First-principles data

formula; system; theory; remark; ionisation energy (mean of both faces) [eV]; electron affinity (mean of both faces) [eV]; calculated band gap (counting any surface states) [eV]
substrate-free HfO2 film 6 cation layers thick, cut parallel to the (100) plane of the antipolar Pbca crystal; indexed in a 10.0 × 5.2 × 5.0 Å basis, double-sided H2O adsorption, 2 per side per 26 Å² cell; HSE06 on r2SCAN+rVV10 geometries; "not checked against measurements; sensitive to the arrangement of H; the k-mesh can miss a band edge"; 8.11; 1.96; 6.14